DFT results

DFT-HSE06 gives PtGa2Cl8 [C2/m] a calculated electronic band gap of 3.80 eV. DFT-HSE06 gives AuSb2As [R-3m] a calculated electronic band gap of 0.00 eV. DFT-HSE06 predicts that KLi2VCl6 [R-3] has a calculated electronic band gap of 2.97 eV. DFT-r2SCAN gives MnRu2As [Fm-3m] a calculated electronic band gap of 0.00 eV.